Calculated properties

GGA-PBEsol predicts that the band of the antisymmetric deformation of CH3 bonded to Si (2 modes per cell) at the reacting site after the step SiH3CH3(g) → SiH3* + CH3* (at the two atoms of one dimer (bare Si and bare Ge)) on H/Si(001)-(2×1) (fully covered apart from the reacting sites) (in-plane cell area of 2.4 nm²) (remark: the product may have lower forms) has a harmonic wavenumber (intensity-weighted mean) of 1371 cm-1.
r²SCAN+rVV10 predicts that the band of the symmetric Ge-H stretch of GeH3 bonded to Si (2 modes per cell) at the reacting site after the step Ge2H6(g) → GeH3* + GeH3* (at the two atoms of one dimer (bare Si and bare Si)) on otherwise H-terminated Si0.5Ge0.5(001)-(2×1) (in-plane cell area of 2.5 nm²) (remark: the product may have lower forms) has a harmonic wavenumber (intensity-weighted mean) of 2117 cm-1, an anharmonic wavenumber (Morse estimate) of 2039 cm-1 and a harmonic wavenumber with D in place of H of 1501 cm-1.
GGA-PBEsol predicts that the band of the Ir-H stretch of IrH bonded to 9 Ir and Si (one mode per cell) at the reacting site after the step SiH3* → SiH2* + H* (earlier: SiH4 dissociates at its bond to H) on bare (111)-oriented Ir (in-plane cell area of 1.0 nm²) (remark: such values missed their lab check in r2SCAN+rVV10; one H had left the Si atom beforehand, which the equation doesn't show; the product may have lower forms) has a harmonic wavenumber of 2113 cm-1.
r²SCAN+rVV10 gives the band of the Al-O stretch of OH bonded to Al and Mo (one mode per cell) at the reacting site after the step O-H* + MoO2Cl2 → O-MoO2Cl* + HCl on AlN(10-10) passivated with one OH group on every outermost Al and one H atom on every outermost N (in-plane cell area of 0.9 nm²) (remark: the product may have lower forms) a harmonic wavenumber of 755 cm-1 and a harmonic wavenumber with D in place of H of 761 cm-1.
rev-vdW-DF2 predicts that the band of the rock of CH3 bonded to C (mixed with the C-C stretch of CH3 bonded to C; the 3rd highest in wavenumber of 4 such; 4 modes per cell) at the reacting site after the step N-H* + Mo(NtBu)2(NMe2)2 → N-Mo(NtBu)2(NMe2)* + HNMe2 on (0001) face of beta-Si3N4 carrying 6.0 NH2 sites and 6.0 NH sites per nm² (in-plane cell area of 1.5 nm²) (remark: such values missed their lab check in r2SCAN+rVV10; the product may have lower forms) has a harmonic wavenumber (intensity-weighted mean) of 898 cm-1.
r²SCAN+rVV10 gives a gain peak (mostly the O-H stretch of weakly hydrogen-bonded OH bonded to Si; the lower in wavenumber of 2 such) in the infrared difference spectrum (after less before, reacting groups only, field normal to the surface, 20 cm-1 line width) of the step O-MoOCl3* + H2O → O-MoOCl2(OH)* + HCl (earlier: MoOCl4 binds at O-H and loses Cl as HCl) on (101) surface of α-cristobalite SiO2 with 4.9 Q³ silanols/nm² (in-plane cell area of 1.6 nm²) (remark: such values missed their lab check in r2SCAN+rVV10; the product may have lower forms) a harmonic wavenumber of 3660 cm-1.
GGA-PBEsol predicts that the band of the bend of OH bonded to Si (mixed with the rock of NH2 bonded to Si; antisymmetric Si-N stretch of NH bonded to two Si; the 3rd highest in wavenumber of 3 such; one mode per cell) on amorphous Si2N2O with 1.7 NH2, 3.4 OH and 3.4 NH per nm² (1.2 nm² cell) (remark: such values missed their lab check in r2SCAN+rVV10; one small patch, and a learned potential made the glass) has a harmonic wavenumber of 829 cm-1.
rev-vdW-DF2 predicts that the band of the Ga-O stretch of OH bonded to Ga (one mode per cell) at the reacting site after the step O-H* + Si(OEt)4 → O-Si(OEt)3* + EtOH on amorphous InGaZnO4 with 6.9 OH per nm² (1.2 nm² cell) (remark: such values missed their lab check in r2SCAN+rVV10; one small patch, and a learned potential made the glass; the product may have lower forms) has a harmonic wavenumber of 656 cm-1.
GGA-PBEsol gives the band of the O-H stretch of hydrogen-bonded OH bonded to Si (7 modes per cell) at the reacting site before the step O-H* + Hf(NMe2)4 → O-Hf(NMe2)3* + HNMe2 on 4H-SiC(0001):OH (1 OH per top Si) (in-plane cell area of 1.0 nm²) (remark: an idealized termination) a harmonic wavenumber (intensity-weighted mean) of 3462 cm-1.
PBEsol at r²SCAN's lattice predicts that the N-Ga pair (N_O–Ga_Sn) in rutile SnO2 (space group P4_2/mnm, no. 136) (charge +4, C1 symmetry, local vibrational mode: the 3rd highest of 4 found about its light atoms) (remark: its lab check passed, but had no case like this; may lie within the host's longitudinal optical band) has a harmonic wavenumber of 795 cm-1.
HSE06 at r²SCAN's lattice gives N on O's site next to S on O's site in wurtzite ZnO (space group P63mc) (charge +2, C1 symmetry, local vibrational mode: the 3rd highest of 4, mainly a stretch of Zn-S, in a phonon gap) (remark: its lab check passed, but had no case like this) a harmonic wavenumber of 309 cm-1.
r2SCAN meta-GGA gives P on N's site next to interstitial F in wurtzite GaN (space group P63mc) (charge +1, Cs symmetry, local vibrational mode: the 4th highest of 4, shared by the defect's F and P, in a phonon gap) (remark: its lab check passed, but had no case like this) a harmonic wavenumber of 406 cm-1.
r2SCAN meta-GGA predicts that interstitial O (O_i) in B1 MgO (charge +1, C2h symmetry, local vibrational mode: the only one, mainly a stretch of O-O) (remark: its lab check passed, but had no case like this) has a harmonic wavenumber of 1106 cm-1, a harmonic wavenumber (¹⁸O in place of ¹⁶O at the defect's O) of 1076 cm-1 and a harmonic wavenumber (¹⁸O in place of ¹⁶O at an O 1.36 Å from the defect's O) of 1076 cm-1.
PBEsol at r²SCAN's lattice predicts that an O-for-Sb substitution (O_Sb) in cubic GaSb (charge +1, C3v symmetry, local vibrational mode: the 3rd highest of 3, in a phonon gap) (remark: its lab check passed, but had no case like this) has a harmonic wavenumber (64-site cell, one k-point) of 170 cm-1.
r²SCAN+rVV10 gives a loss peak (mostly the O-H stretch of hydrogen-bonded OH bonded to two La) in the infrared difference spectrum (after less before, reacting groups only, field normal to the surface, 20 cm-1 line width) of the step O-H* + MoO2Cl2 → O-MoO2Cl* + HCl on hydroxylated hexagonal La2O3(0001), with 10.0 OH per nm² (1.2 nm² cell) (remark: such values missed their lab check in r2SCAN+rVV10; one of several forms of this termination; the product may have lower forms) a harmonic wavenumber of 3675 cm-1.
rev-vdW-DF2 predicts that the band of the Mo-O stretch of OH bonded to three Mo (one mode per cell) at the reacting site after the step H2O → OH* + H* (H2O dissociates at a bond to H) on (2×1)-O on Mo(110), 0.5 ML, threefold hollow adsorption (in-plane cell area of 1.1 nm²) (remark: such values missed their lab check in r2SCAN+rVV10; the product may have lower forms) has a harmonic wavenumber of 335 cm-1.